First-principles data

Calculations on a Zn atom (bonded to 4 O; to 5 O without the defect; 3.29 Å from the defect) at interstitial H (charge -1; as a hydroxyl; nearest metals Zn at 2.4 Å, Ga at 2.7 Å, In at 2.8 Å, In at 2.9 Å and Zn at 3.3 Å) in InGaZnO4 with an amorphous structure with r²SCAN (remark: not checked against measurements; a learned potential made the glass; metals trap two of the electrons, and in HSE06 such forms are almost never as stable as charge +1; includes a lasting rearrangement of the glass; without the cell's charged background, about 0.2 eV higher per unit of positive charge; with the core hole its sign may differ) yield an initial-state Zn 1s core-level binding energy shift relative to the Zn average in the defect-free film of 0.35 eV and a Zn 1s BE shift (initial state only, same atom, defective minus pristine) of 0.29 eV.

Calculations on InGaZnO4 (R3m) with Ta on 11.1% of the In sites (1.4×10²¹ cm⁻³) (crystal with Ga and Zn in separate layers, periodic array of neutral dopants, at the undoped r2SCAN lattice, no spin-orbit coupling) with HSE06 on r2SCAN geometries (remark: not checked against measurements) yield an EF − EC (undoped host with the same number of electrons in jellium) of 2.001 eV.

Calculations on initially clean monoclinic HfO2(-111) with 3.1 HBr per nm² adsorbed (A = 1.31 nm² per surface cell) with r2SCAN+rVV10 (remark: a rebuilt layer, which a real surface needn't reach) yield a ⟨q_Bader⟩ before modification, surface O sites taking up 1 added H of -1.25 e, a mean net atomic charge (Bader) after modification, surface O with 1 added H neighbors of -1.30 e, a pre-modification average O–Hf back-bond distance (bonds that remain unbroken) at surface O sites that bind 1 added H of 1.968 Å and a mean d(O–Hf) of intact back bonds, post-modification, surface O with 1 added H of 2.145 Å.

Calculations on the aqueous cleavage of the Si-N bond of SiF3-NHSiH3 (a cluster model of silicon nitride) by acetic acid (3 further explicit waters, etchant at 1 mol/L, associative path) with ωB97M-V/SMD//B3LYP-D4 (remark: this method missed its lab check; the change with temperature is unreliable; ωB97M-V's Si-N barriers are far below those from measured etch rates) yield a ΔG‡(80 °C, largest rise from reactants or any earlier minimum, incl. off-path) of 44.9 kJ/mol and a per-bond log10 TST rate (rate in s⁻¹) for 1 M etchant at T = 80 °C of 6.2.

With B2GP-PLYP-D3(BJ)//ωB97X-D3(BJ), we obtain for the splitting of a free SeOF3 molecule into neutral SeOF2 and F fragments (remark: not checked against measurements) a BDE at 0 K of 0.73 eV.

With PBE0-D3(BJ)//ωB97X-D3(BJ), we obtain for the gas-phase reaction Ru(dmbd)(CO)2 + cyclo[NHSiH2NHSiH2] → RuH(cyclo[NSiH2NHSiH2])(dmbd)(CO)2 (second reactant: a molecular model of a silazane ring of two Si; surface modeled: silicon nitride; dmbd: 2,3-dimethylbutadiene) (remark: not checked against measurements; the pair has a much lower bound form, so the molecule may stay on the site instead; a structure keeps a stray imaginary mode) a ΔHr(T = 298 K) of 8.9 kJ/mol.

With r2SCAN + one-dimensional multiphonon theory with HSE06 coupling, we obtain for C on Si's site next to interstitial H in beta-Si3N4 in P63/m (net spin 0 μB at charge -1 and 1 μB at charge -2) (remark: it has rearranged away from the named sites; one charge is never the lowest (negative U); one vibration describes it poorly; other routes probably dominate; such values missed their lab check badly, and real capture can be far faster) a hole capture cross section by direct multiphonon emission at room temperature for the defect in charge state -2 of 1.5e-24 cm².

With r2SCAN+rVV10, we obtain for the reaction AsH3(g) → AsH2* + H* (dissociative adsorption) at the two atoms of one dimer (bare As and bare As) on clean GaAs(001)-c(4×4)β (the dimer is the middle one of its block, 1.28 nm² cell) (remark: not checked against measurements) a reactant adsorption energy (negative if bound) of -0.27 eV.

With HSE06, we obtain for single Ni adatom on a freestanding 1T-ZrS2 monolayer a stable defect charge q (EF = midgap) of 1 e, a most positive stable charge state of 2 e and a minimum stable charge state of 0.00 e.

Calculations on the a fault with a vector of about [0.25 -0.5 0.25], which began as the Al-rich antiphase boundary on (1 0 1) with displacement vector 1/2[1 -1 0] in L12 Al3Lu with r²SCAN (remark: it slid to another displacement vector as it relaxed) yield an excess volume per area (against the perfect crystal with as many atoms) of 0.02 Å, a min. Al-Al interatomic distance, d_min of 2.62 Å, a shortest Al–Lu interatomic distance of 2.94 Å and a min. Lu-Lu interatomic distance, d_min of 4.16 Å.

Calculations on the reaction Nb-O + H2O → Nb-OH + H-O of one molecule with one Nb-O bond in amorphous-phase Nb2O5 (one bond chosen as representative, 2 Å long, coordination 6 O at the attacked Nb and 2 Nb at the leaving O, angle at that O 163°) with PBE0-D3(BJ) on r2SCAN+rVV10 geometries (remark: the same calculation in r2SCAN+rVV10 missed its lab check on reaction energies; a learned potential made the glass; other bonds change too; the search is unsure in glasses with a metal; the attacked bond doesn't fully break) yield an overall reaction energy from the free gas molecule and guest-free glass to the product (negative if downhill) of 0.42 eV.

With HSE06 (partly with r2SCAN force constants) + T-matrix and Boltzmann transport, we obtain for tungsten on the gallium site (WGa) in β-Ga2O3 (1×10²⁰ cm⁻³ defects of charge +3 on octahedral gallium sites, free-carrier scattering omitted, a axis longest and b shortest) (remark: the same calculation in r2SCAN missed its lab check on dopants that give free carriers; the defect's scattering is probably a little low; the change in the bonds probably reaches beyond the atoms calculated) a lattice thermal conductivity κ_lat in the [100] direction at room temperature of 7.29 W/m·K, a κph (∥ b, T = 300 K) of 11.4 W/m·K and a lattice thermal conductivity perpendicular to the ab plane at room temperature of 9.98 W/m·K.

With RPBE//rev-vdW-DF2, we obtain for the reaction CCC* → C2* + C* on Al/Sc-terminated Al3Sc(111) a transition-state energy relative to the adsorbed reactant of 1.43 eV.

Calculations on wurtzite AlN with Mg on 16.7% of the cation sites and Zr on 16.7% of the cation sites ((0001) film at 0% biaxial strain, one quasi-random Al32Mg8Zr8N48 cell) with r²SCAN (remark: not checked against measurements) yield an a-axis lattice constant of 3.247 Å and a cell parameter c of 5.051 Å.

With transition-state theory on CCSD(T)//PBE0-D3(BJ), we obtain for the gas-phase reaction SiHCl3 + NH3 → SiHCl2(NH2) + HCl (remark: not checked against measurements; the barrier from the reactants' complex may be much higher) a log10 of the pseudo-first-order rate constant in s⁻¹ at 100 Pa of co-reactant and 200 °C of -4.1, a log10 of the pseudo-first-order rate constant in s⁻¹ at 100 Pa of co-reactant and 300 °C of -2.9 and a log10 of the pseudo-first-order rate constant in s⁻¹ at 100 Pa of co-reactant and 400 °C of -2.1.

With r2SCAN-D4//ωB97X-D3(BJ), we obtain for gaseous GeCl2(C2H4) (name: dichloro(ethylene)germanium) (remark: not checked against measurements) an IE_v of 9.31 eV, an adiabatic ionization potential of 8.65 eV, an EA (vertical) of 0.58 eV, an AEA of 1.59 eV and a VDE of the anion of 2.56 eV.